HISS run on In_i near the a-Al2O3/a-InGa3Zn2O8 interface, 2.8 Å into the amorphous InGa3Zn2O8 from interface 1, bonded to 6 O at charge +3, bonded to 1 Ga + 3 O at charge +1 (remark: one site in one model; a metastable level in HSE06; the glass itself may hold the carrier; includes a wider rearrangement of the stack; not converged with the cell's size; the same calculation in HSE06 missed its lab check) finished: ε(+3/+2) − E_VBM, a-InGa3Zn2O8 = 3.72 eV
HISS run on O_i near the a-HfO2/a-InGa3Zn2O8 interface, 1.0 Å into amorphous InGa3Zn2O8 from interface 2, bonded to 1 Hf + 1 In + 2 O at charge +2 and to 2 Hf + 1 In at charge -2 (remark: one site in one model; the same calculation in HSE06 missed its lab check) finished: ε(+1/0) − E_VBM, a-InGa3Zn2O8 = 1.42 eV